Silver replacing palladium in FePtPdCu in I-4m2 (1 out of 8) was studied in PET-OMat-S (machine-learned potential), where its substitutional energy equals 0.80 eV.
Within PBEsol, iron replacing palladium in Mg₃Pd₃In in R-3m (1 out of 12) is found to have a substitutional energy of 2.34 eV.